{"compound": "marcasite FeTe₂", "space_group": "Pnnm, no. 58", "system": "at p = 1.5 GPa", "method": "r2SCAN", "bulk modulus [GPa]": 105}
{"compound": "barium yttrium oxide BaY₂O₄", "space_group": "Fd-3m, no. 227", "method": "LDA (VWN)", "calculated E_gap [eV]": 3.19}
{"compound": "yttrium scandium oxide Y₃ScO₆", "space_group": "R-3, no. 148", "system": "-1% [11-20] uniaxial strain", "method": "MACE-MPA-0 (machine-learned potential)", "cell volume per atom [Å³/atom]": 14.4}
{"compound": "Zr2VB4", "space_group": "Immm", "system": "-2.4% biaxial strain in the (001) plane", "method": "r2SCAN", "min. optical phonon freq. at Γ (imag. as negative) [cm⁻¹]": 176.2}